crystal	case	method	remark	ΔE, separated reactants → adsorbed products [eV]
a-HfO<sub>2</sub> with an OH site density of 6.7 sites/nm²	reaction O-H* + HfCl4 → O-HfCl3* + HCl at a full inhibitor layer of imidazole (bound by imidazole + OH* → C3H3N2* + H2O; 3.3 per nm²), 1.19 nm² surface unit cell	ωB97M-V//r2SCAN+rVV10	not checked against measurements; one patch of a glass that a learned potential made	-1.30